Computed values

GaNbF6, slab cut parallel to the (001) plane, ~13 Å thick, indexed on the ordered crystal's axes, outermost F replaced by Br / DFT (PBEsol) / E_vac − E_VBM: 7.19 eV
(10-10)-oriented rhombohedral SnPbSSe surface (R-3m, rhombohedral), slab thickness = 4.8 Å / rSCAN (remark: doubtful: a label or description may not fit the structure that was computed) / E_vac − E_VBM: 5.03 eV
(11-20)-oriented rhombohedral CsIBr2 surface (R-3m, rhombohedral), slab thickness = 6.4 Å / DFT (r2SCAN) / E_vac − E_VBM: 6.44 eV
(11-20)-oriented trigonal Cu2MgCaP2 surface (P-3m1, trigonal), slab thickness = 3.9 Å / r2SCAN+D4 / E_vac − E_VBM: 4.01 eV
(10-10)-oriented trigonal AgScSe2 surface (P-3m1, trigonal), slab thickness = 10.0 Å / DFT-LDA / E_vac − E_VBM: 5.62 eV
(11-20)-oriented rhombohedral La2PAs surface (R-3m, rhombohedral), slab thickness = 8.5 Å / vdW-DF-C09 / E_vac − E_VBM: 3.26 eV
CsBiSTe (R3m), (11-20) surface, 8.7 Å film / hybrid DFT (HSE06) / E_vac − E_VBM: 4.50 eV
trigonal Sc2Se3 (P-3m1, trigonal), freestanding sheet, 1L nanosheet / r2SCAN+D3(BJ) / E_vac − E_VBM: 6.66 eV
(010)-oriented monoclinic ZnHgCdSe3 surface (Cm, monoclinic), slab thickness = 6.3 Å / hybrid DFT (HSE06) / E_vac − E_VBM: 6.06 eV
(110)-oriented monoclinic MoMg3N4 surface (C2/m, monoclinic), slab thickness = 11.2 Å / DFT (r2SCAN) / E_vac − E_VBM: 4.52 eV
(010)-oriented monoclinic MoSc3N4 surface (P2/c, monoclinic), slab thickness = 12.4 Å / r2SCAN+SOC / E_vac − E_VBM: 2.04 eV
SrCa5Se6 (C2/m), (010) surface, 18.9 Å film / DFT (PBEsol) / E_vac − E_VBM: 4.42 eV
triclinic V2NiF12 (P-1, triclinic), freestanding sheet, 1L nanosheet / r2SCAN+rVV10 / E_vac − E_VBM: 8.40 eV
monoclinic SbSeCl (P2_1/m, monoclinic), freestanding sheet, 1L nanosheet / PBEsol+D3(BJ) / E_vac − E_VBM: 6.08 eV
(11-20)-oriented wurtsalt ZrZnN2 surface (P3m1, trigonal), slab thickness = 4.9 Å / DFT (r2SCAN) / E_vac − E_VBM: 4.28 eV
(001)-oriented orthorhombic HfAg2BaSe4 surface (I222, orthorhombic), slab thickness = 8.5 Å / rMS-RPBEl / E_vac − E_VBM: 5.26 eV